DFT results

When a nanosheet of SnGeTe2 (+2% biaxial strain in its plane) is calculated with revPBE (remark: doubtful), the ionization potential (IP) is 4.24 eV.
We ran PW91 on a nanosheet of tungsten(IV) telluride (WTe2) (+1.6% uniaxial strain in its plane, at right angles to a shortest lattice vector) and found that its ionization potential (IP) is 4.80 eV.
We ran HSE06@PBE on a nanosheet of Sn2CO2 (+6% biaxial strain in its plane) and found that its ionization potential (IP) is 7.75 eV.
We ran r²SCAN on a nanosheet of WMoTe4 (+2.4% biaxial strain in its plane) and found that its ionization potential (IP) is 5.07 eV.
When a nanosheet of molybdenum(IV) telluride (MoTe2) is calculated with r2SCAN+rVV10+SOC, the ionization potential (IP) is 4.95 eV.
When a nanosheet of Hf2TeSeS2 is calculated with WC, the ionization potential (IP) is 5.55 eV.
We ran HSEsol on a nanosheet of silicon(IV) sulfide (SiS2) (on the lattice of GeS2) and found that its ionization potential (IP) is 6.57 eV.
When a nanosheet of cadmium dibromide (CdBr2) is calculated with r²SCAN, the ionization potential (IP) is 7.64 eV.
When a nanosheet of Tl3Ga3Se4Te2 is calculated with rev-vdW-DF2 (remark: doubtful), the ionization potential (IP) is 5.89 eV.
We ran PBE on a nanosheet of diarsenic triselenide (As2Se3) and found that its ionization potential (IP) is 5.16 eV.
When a nanosheet of In6Se5S (-1% uniaxial strain along a shortest lattice vector) is calculated with PBEsol (remark: doubtful), the ionization potential (IP) is 6.10 eV.
We ran r²SCAN on a sheet of ScTeCl and found that its ionization potential (IP) is 7.25 eV.